the reaction Mo(NH2)Cl5* → Mo(NH)Cl5* + H* on Mo/N-terminated β-Mo2N(001)
functional: rev-vdW-DF2
N-H distance in the transition state (breaking bond): 1.44 Å
magnitude of the transition state's imaginary frequency (rigid slab): 1253 cm-1
net Bader charge on the adsorbate in the transition state: -1.76 e
zero-point correction to the forward barrier: -0.30 eV

bond-breaking step that turns adsorbed Ti(NH2)I3 into adsorbed Ti(NH)I3 plus hydrogen adatom on N/Ti-terminated TiN(100)
functional: rev-vdW-DF2
N-H distance in the transition state (breaking bond): 1.39 Å
magnitude of the transition state's imaginary frequency (rigid slab): 1475 cm-1
net Bader charge on the adsorbate in the transition state: -0.58 e
zero-point correction to the forward barrier: -0.16 eV

reaction NH* + O* → OH* + N* on N-terminated ε-TaN(10-11)
functional: rev-vdW-DF2
remark: a much lower path may exist
N-H distance in the transition state (breaking bond): 1.36 Å
H-O distance in the transition state (forming bond): 1.16 Å
magnitude of the transition state's imaginary frequency (rigid slab): 1067 cm-1
net Bader charge on the adsorbate in the transition state: -1.96 e
zero-point correction to the forward barrier: -0.13 eV

reaction NH3* → NH2* + H* on Ru(0001) precovered with 2.0 tmm per nm², 1.02 nm² cell, tmm: trimethylenemethane
functional: rev-vdW-DF2
N-H distance in the transition state (breaking bond): 1.41 Å
magnitude of the transition state's imaginary frequency (rigid slab): 1222 cm-1
net Bader charge on the adsorbate in the transition state: -0.14 e
zero-point correction to the forward barrier: -0.18 eV

bond-breaking step that turns adsorbed NH2NH into adsorbed NH2N plus hydrogen adatom on Hf/N-terminated HfN(100)
functional: rev-vdW-DF2
N-H distance in the transition state (breaking bond): 1.50 Å
magnitude of the transition state's imaginary frequency (rigid slab): 1354 cm-1
net Bader charge on the adsorbate in the transition state: -1.11 e
zero-point correction to the forward barrier: -0.16 eV